Calculated properties

Sc4RhIn12 (Im-3m) | r²SCAN | absorption cross section per unit volume of a small sphere in water from 400 to 700 nm 13 μm²/μm³ | absorption cross section per unit volume of a small sphere in water from 700 to 1350 nm 4.6 μm²/μm³
AgRuH2Cl8 (P-1) | r2SCAN+rVV10 shifted to the HSE06 gap | principal index of refraction at λ = 589 nm with vibration direction 4° from c 1.84 | index of refraction at 589 nm for light polarized almost perpendicular to the ac-plane 2.52 | index of refraction at 10° to the a-axis for a wavelength of 589 nm 2.58
NiCrTeO6 (P-31c) | r2SCAN+U | Cr quadrupolar coupling constant C_Q (absolute value) 34.6 MHz | highest NQR transition frequency for Cr 17.3 MHz | Te-site V_zz 4.06 ×10²¹ V/m² | Te quadrupolar asymmetry parameter η_Q 0.00 | O-site V_zz -9.19 ×10²¹ V/m² | O quadrupolar asymmetry parameter η_Q 0.97
La4NiSn2 (P21/m) | r²SCAN | cell volume per atom 31.4 A^3/atom
CaCrAmO4 (P-1) | r2SCAN+U shifted to the HSE06 gap | n_∞ 2.10 | electronic dielectric constant 4.39 | optical constant n at 589 nm 2.16 | optical anisotropy Δn in the long-wavelength limit 0.059 | birefringence (λ = 589 nm) 0.069 | Abbe coefficient 17
C18H14Cl2PdSe2 (P-1) | r2SCAN+rVV10 | palladium 4d occupation number per atom 8.9 | band center ε_4d − E_VBM of occupied Pd states -1.95 eV | carbon 2p occupation number per atom 3.1 | hydrogen 1s occupation number per atom 0.7 | band center ε_1s − E_VBM of occupied H states -5.86 eV | selenium 4p occupation number per atom 3.7
Y6RhSn2 (P-62m) | r²SCAN | Rh magnetic moment 0.07 Bohr magnetons | Sn magnetic moment -0.08 Bohr magnetons
ScVSbO6 (C2/c) | r2SCAN+U | magnetic moment 0.11 μB/atom
Tb5Rh4Ge10 (P4/mbm) | r²SCAN | Rh-site V_zz -3.94 ×10²¹ V/m² | Rh quadrupolar asymmetry parameter η_Q 0.70
Ba3Ga4 (Immm) | r²SCAN | ω_p 2.01 eV | v_F,rms 2.47 ×10⁵ m/s | resistivity–mean free path product (ρλ) 32.9 ×10⁻¹⁶ Ω m² | minimum plasma frequency 0.83 eV | plasma frequency along the direction where it is highest 2.81 eV | resistivity × MFP along the best axis 16.4 ×10⁻¹⁶ Ω m²
Y2OSe2 (Ibam) | r²SCAN | energy above the convex hull 58 meV atom⁻¹ | energy of cohesion 5.98 eV per atom | mass density 5.48 g/cc
Dy3Si3O10F (P21/c) | HSE (remark: 4f levels left out) | computed band-gap energy 7.00 eV
Y2MnCoSi2 (P-4m2) | r²SCAN | Curie temperature (Tc) 488 K | mean-field estimate of the ordering temperature 758 K | Curie-Weiss temperature θ_CW 97 K | width of the magnon spectrum 499 meV
PdPt2Ga2 (R-3m) | r²SCAN | palladium 4d occupation number per atom 9.3 | occupied Pd 4d band center relative to the Fermi level -3.43 eV | platinum 5d occupation number per atom 9.0 | occupied Pt 5d band center relative to the Fermi level -3.52 eV | gallium 4s occupation number per atom 1.1 | occupied Ga 4s band center relative to the Fermi level -7.51 eV
Na2CrTi2S6 (C2/m) | HSE | computed band-gap energy 1.17 eV
MgTi5N6 (C2/m) | r²SCAN | lightness (L*) 66 | a* 29 | CIELAB b* 34 | C*_ab 44
Ag2Au5Ga (Pbam) | r²SCAN | g(E_F) 0.28 per eV per atom
Zr2TiC2 (C2/m) | r²SCAN | g(E_F) 0.35 per eV per atom
ZrPdAl2 (P4/mmm) | r²SCAN | reflectance at a wavelength of 450 nm 46 % | reflectance at a wavelength of 550 nm 52 % | reflectance at a wavelength of 633 nm 52 % | reflectance at a wavelength of 650 nm 53 %
Gd2IrAl4Ge2 (I4/mmm), 155Gd Mössbauer spectrum | r²SCAN | Gd IS (vs. SmPd3 source) 0.56 mm/s | gadolinium nuclear quadrupole coupling e²Qq 0.61 mm/s | Gd-site V_zz 1.39 ×10²¹ V/m² | Gd quadrupolar asymmetry parameter η_Q 0.35
ZnScGaO4 (R3m) | r²SCAN | K_0 185 GPa
K3Mg2PaS6 (C2/m) | HSE | computed smallest direct band-gap energy E_g,dir 3.46 eV | computed fundamental gap including spin–orbit effects 3.29 eV | computed lowest direct bandgap including spin-orbit interaction 3.29 eV
CdIBr (P3m1) | r2SCAN with spin–orbit coupling | SOC-corrected r2SCAN band gap 2.40 eV
KNa2TlI4 (P2/m) | r2SCAN shifted to the HSE06 gap with spin–orbit coupling | absorption threshold for vertical transitions at α = 1 μm⁻¹ 3.65 eV | computed onset energy in excess of the band gap E_g 0.12 eV | absorption threshold for vertical transitions at α = 10 μm⁻¹ 3.93 eV | direct-transition absorption coefficient α(589 nm) 0.00 per μm | photovoltaic efficiency limit of a 0.5 μm film from direct optical transitions 0.7 %